MgMnB2O5 (space group P-1, #2) by r²SCAN -> shear modulus 52 GPa, Young's modulus 136 GPa
MgAl2Te4 (space group I-4, #82) by r²SCAN -> energy of formation -0.71 eV per atom
Ag4Hg3Sn2Se9 (space group P1, #1) by HSE06 -> calculated band gap 1.00 eV
Y2Ni21B6 (space group Fm-3m, #225) by r²SCAN -> energy of formation -0.31 eV per atom
ordered CdGeAs0.5P1.5 (space group C2, #5) by r²SCAN -> density 4.83 g/cm³, energy above competing phases 3 meV/atom, cohesive energy 3.03 eV/atom
Sc3MgRu2 (space group P4/mmm), (001) surface by r²SCAN -> surface energy 0.82 J/m²
(101) Hf5C4O surface (space group C2/m, #12) by r²SCAN -> work function 2.83 eV
La17LuSc6O36 (space group P1, #1) by HSE06 -> net moment 0.00 μB per atom